| Compound | Space group | Case | Functional | Remark | Result |
|---|---|---|---|---|---|
| TiGaO3 | R3c | - | LDA (VWN) | - | density of states within about 0.4 eV of the Fermi level 0.605 states/eV per atom; spin polarisation near the Fermi level 79.40 %; largest spin moment on one atom 0.770 μB |
| Pt2Pd8Bi | P-1 | neutral vacant Pt site (Va_Pt), 33-atom supercell, referenced to the pure elements | HSE06 hybrid DFT | doubtful: it includes the strain energy of another functional's geometry | defect formation energy 1.48 eV |